ωB97M-V//ωB97X-D3(BJ) run on gaseous Co(CO)(NO)(NCMe), name: (acetonitrile)(carbonyl)(nitrosyl)cobalt (remark: not checked against measurements; spin-contaminated) finished: anion vertical detachment energy (the anion is rearranged) = 2.00 eV